Computed values

| Crystal | Space group | Case | Theory | Remark | Result |
|---|---|---|---|---|---|
| OsAl | Pm$\bar{3}$m | - | PBEsol + non-self-consistent spin-orbit coupling on rescaled r2SCAN geometries | not checked against measurements | bulk Sharvin conductance per unit area in the [100] direction at 300 K 1.21 ×10¹⁵ S/m² |
| ditantalum nitride | P$\bar{3}$m1 | - | PBEsol on rescaled r2SCAN geometries | not checked against measurements | bulk Sharvin conductance per unit area in the [10$\bar{1}$0] direction at 300 K 0.697 ×10¹⁵ S/m² |
| ZrSi2 | Cmcm | - | PBEsol on rescaled r2SCAN geometries | not checked against measurements | bulk Sharvin conductance per unit area in the [001] direction at 300 K 0.377 ×10¹⁵ S/m² |
| Re | P63/mmc | - | PBEsol on rescaled r2SCAN geometries | not checked against measurements | bulk Sharvin conductance per unit area in the [0001] direction at 300 K 1.54 ×10¹⁵ S/m² |
| Al$_{3}$Ir | P6$_{3}$/mmc | - | PBEsol on rescaled r2SCAN geometries | not checked against measurements | bulk Sharvin conductance per unit area in the [0001] direction at 300 K 0.392 ×10¹⁵ S/m² |
| Pt2Si | I4/mmm | - | PBEsol on rescaled r2SCAN geometries | not checked against measurements | bulk Sharvin conductance per unit area in the [1$\bar{1}$0] direction at 300 K 0.541 ×10¹⁵ S/m² |
| osmium monosilicide | Pm$\bar{3}$m | - | PBEsol on rescaled r2SCAN geometries | not checked against measurements | bulk Sharvin conductance per unit area in the [010] direction at 300 K 0.445 ×10¹⁵ S/m² |
| tantalum mononitride | Fm$\bar{3}$m | - | RPBE on rescaled r2SCAN geometries | not checked against measurements | bulk Sharvin conductance per unit area in the [1$\bar{2}$1] direction at 300 K 1.62 ×10¹⁵ S/m² |
| Mo$_{3}$Al | Pm$\bar{3}$n | - | RPBE on rescaled r2SCAN geometries | not checked against measurements | bulk Sharvin conductance per unit area in the [1$\bar{1}$0] direction at 300 K 0.489 ×10¹⁵ S/m² |
| Pt2Al3 | P-3m1 | - | RPBE on rescaled r2SCAN geometries | not checked against measurements | bulk Sharvin conductance per unit area in the [10$\bar{1}$0] direction at 300 K 0.476 ×10¹⁵ S/m² |
| triniobium aluminide | Pm$\bar{3}$n | - | PBEsol on rescaled r2SCAN geometries | not checked against measurements | bulk Sharvin conductance per unit area in the [010] direction at 300 K 0.967 ×10¹⁵ S/m² |
| Al3Zr | I4/mmm | D023 structure | PBEsol on rescaled r2SCAN geometries | not checked against measurements | bulk Sharvin conductance per unit area in the [110] direction at 300 K 0.435 ×10¹⁵ S/m² |